1. MgY2SiO6 [I4/m]: LDA (remark: doubtful: it includes the strain energy of another functional's geometry) heat of formation -3.59 eV/atom
2. CdRhNiPb [F-43m]: HISS (remark: without LO-TO splitting) highest Γ-point phonon frequency 168 cm-1